First-principles data

crystal; space group; theory; result; expt.
ZrO2; C2/c; DFT-r2SCAN; "mass density 4.45 g cm⁻³; energy relative to competing phases 166 meV/atom; cohesive energy 7.37 eV/atom"; "ZrO2 (monoclinic, P21/c): density = 5.7 g/cm³ (given as specific gravity); ZrO2 (phase not stated): cohesive energy = 7.573 eV per atom (heats of formation)"
Al3Mn; Pm-3m; DFT-r2SCAN; "mass density 3.81 g cm⁻³; energy relative to competing phases 30 meV/atom; cohesive energy 3.69 eV/atom; D(EF) 0.41 per eV per atom"; Al3Mn (phase not stated): density = 3.896 g/cm³ (X-ray)